- WRu2Ir (Cmcm, No. 63): DFT-LDA formation energy -0.24 eV/atom
- Zr2TiAu (P4/mmm), (110) surface, 6.6 Å film: BEEF-vdW (remark: doubtful: it includes the strain energy of another functional's geometry) surface energy 1.64 J/m2
- IrGaAl4 (Fddd, No. 70), Ru-on-Ir substitution (Ru_Ir), 1 in 4: HSE density of states within about 0.4 eV of the Fermi level 0.288 states/eV per atom
- Au7AgSn2Sb2 (C2/m): r²SCAN density of states within about 0.4 eV of the Fermi level 0.375 states/eV per atom
- lutetium oxyselenide (Lu2O2Se) (P-3m1, No. 164), (11-20) facet, 3.7 Å film: PBEsol+D3 calculated smallest direct gap 2.154 eV
- Ga2Al2N3P (R3m, No. 160), Sc-on-Al substitution (Sc_Al) (3-fold site), 1 in 8: HSE12s density of states within about 0.4 eV of the Fermi level 0.051 states/eV per atom
- CaAl2Te4, thin (100)-oriented layer, about 12 Å thick (on the ordered crystal's own axes): HSE12 electron affinity 3.59 eV
- Ir2SnPb7 (Cm, No. 8): PET-MAD-S 1.6 (machine-learned potential) bulk modulus 47 GPa
- FeCoTe4 (P2/m): HSE density of states within about 0.2 eV of the Fermi level 0.286 states/eV per atom, spin polarisation near the Fermi level 9.04 %, largest spin moment on one atom 2.824 μB
- Zr2TiO6 (P4_2/mnm, No. 136), (100) facet, 7.1 Å film: r2SCAN-L (remark: doubtful: it includes the strain energy of another functional's geometry) surface energy 1.19 J/m2
- Au8Ag3Al2 (Cmmm, No. 65), (010) facet, 22.4 Å film: GGA-PBEsol density of states within about 0.2 eV of the Fermi level 0.330 states/eV per atom
- Ba2IrNiZn6 (R-3m, No. 166), (11-20) facet, 6.6 Å film: GGA-PBEsol density of states within about 0.2 eV of the Fermi level 0.511 states/eV per atom
- Cr2TiO4 (C2/c, No. 15), Nb-on-Ti substitution (Nb_Ti), 1 in 4: TASK net spin moment of the cell 1 μB, largest spin moment on one atom 3.782 μB
- CuAuBi2Te6 (Cm, No. 8): GGA-PBEsol formation energy -0.04 eV/atom
- Ga3Al2As3Sb2 (Cm, No. 8), (010) facet, 6.2 Å film: HISS+SOC ionization potential 5.54 eV
- Gadox (gadolinium oxysulphide), (10-11) facet, 5.9 Å film: GGA-PBEsol surface energy 1.62 J/m2
- ScCoNiGe2 (I-4m2, No. 119), (100) facet, 3.8 Å film: r²SCAN density of states within about 0.2 eV of the Fermi level 0.525 states/eV per atom, spin polarisation near the Fermi level 24.08 %
- Mg3La3AuIn2 (P31m), Hg substituting for In, 1 in 12: HSE12s density of states within about 0.4 eV of the Fermi level 0.729 states/eV per atom
- dinickel boride (Ni2B) (I4/mcm, No. 140), Rh-on-Ni substitution (Rh_Ni), 1 in 16: r2SCAN+rVV10 density of states within about 0.4 eV of the Fermi level 0.631 states/eV per atom
- NbIr3 (P6_3/mmc, No. 194): GGA-PBEsol density of states within about 0.4 eV of the Fermi level 0.413 states/eV per atom, shear modulus (Hill average) 206.6 GPa, Young's modulus (Hill average) 516.9 GPa, elastic constant C11 636.4 GPa, elastic constant C12 205.8 GPa, elastic constant C13 183.2 GPa
- PtZn7 (Fm-3m, No. 225), Au-on-Pt substitution (Au_Pt), 1 in 4: r²SCAN density of states within about 0.4 eV of the Fermi level 0.257 states/eV per atom
- Rh2CuAl8 (C2/m, No. 12), (010) facet, 13.6 Å film: HISS work function 4.37 eV
- Sr2Pt3ZnGe4 (C222): HSE density of states within about 0.4 eV of the Fermi level 0.328 states/eV per atom
- Sr3TaTi2O9 (P-3m1, No. 164), neutral Sr-on-Ti antisite (Sr_Ti), 45-atom cell: r2SCAN+SOC density of states within about 0.4 eV of the Fermi level 0.146 states/eV per atom